Simulation summary

RbCuTe3 [C2/c], (001) surface, 11.5 Å film
functional: r2SCAN meta-GGA
specific surface energy: 0.25 J m⁻²

Ge4 Pd1 Pt2 [#10]
functional: GGA-PBEsol
ρ: 10.76 g/cc
average nearest-neighbor distance: 2.535 Å
a-axis lattice constant: 6.845 Å
b: 3.966 Å
cell parameter along the c axis: 9.235 Å
β (conventional cell): 104.3 degrees

ordered In₀.₂₅Al₀.₇₅As₀.₇₅Sb₀.₂₅ [#156], neutral Sb-on-As antisite defect (next to 4 Al), 32-atom cell, from the pure elements
functional: r2SCAN meta-GGA
defect formation enthalpy ΔH_f: 0.72 eV

Mg3Cd3S4Te2 [P3m1], neutral Cd vacancy (next to 3 S and 1 Te), 48-atom cell
functional: MGGAC
calculated largest gap near E_F: 1.589 eV
calculated electronic gap between occupied and empty levels: 0.000 eV

N2 O1 Zr2 [#12]
functional: r2SCAN meta-GGA
volume per atom: 14.0 Å³/atom

ThZn4 [I4/mmm], Mg substituting for Zn (4-fold site), 1 in 20
functional: r2SCAN meta-GGA
energy of substitution: 0.47 eV

ordered Hf₀.₅Ti₀.₅TaPtS₆ [#1]
functional: r²SCAN+D3(BJ)
calculated bandgap: 0.00 eV

ordered Hf₀.₂₅Zr₀.₇₅SSe [#143]
functional: DD-RSH-CAM
calculated largest gap near E_F: 1.395 eV
calculated electronic gap between occupied and empty levels: 1.395 eV

Nb3MnSe6 [P6322], Ti substituting for Nb (site 2 of 2), 1 in 12
functional: PET-OMat-S (machine-learned potential)
energy of substitution: -0.41 eV

C1 Hf3 N5 Zr3 [#156]
functional: r²SCAN+SOC
density of states N(E) averaged over approximately E_F ± 0.4 eV: 0.275 states/eV per atom

Cr1 V8 [#139], (100)-oriented surface, 17.7 Å film
functional: HSE06 hybrid DFT
density of states N(E) averaged over approximately E_F ± 0.2 eV: 0.899 states/eV per atom

Nb3S4 [P63/m], Te substituting for S (6-fold site), 1 in 16
functional: GGA-PBEsol
energy of substitution: 2.60 eV